With DFT-r2SCAN, we obtain for FeLa2BiO6 [R-3] (+1.6% [1-100] uniaxial strain) a c lattice constant of 13.89 Å, a density of 7.289 g/cm3, an average nearest-neighbor distance of 2.131 Å, a minimum first-shell distance around O of 2.009 Å, a longest O bond length in the first coordination shell of 2.054 Å and a mean lateral strain ε_lat of -0.586 %.